TiNF (Pmmn, No. 59) by r²SCAN+rVV10 => static dielectric constant 118.5